DFT results

an antiparallel bilayer of SnS2 on H-MoTe2 with its upper layer shifted 5/12 of the cell's long diagonal from AbA AcB stacking, sites lettered from the bottom, anions in capitals, strained to a common lattice, AbA BaC is at 1/3 / r2SCAN+rVV10 (remark: not checked against measurements) / total energy relative to the AbA BaC configuration 11.94 meV per unit cell / spacing of the atomic planes bounding the van der Waals gap 3.351 Å / electrostatic potential offset between vacuum plateaus (top minus bottom) -98.6 mV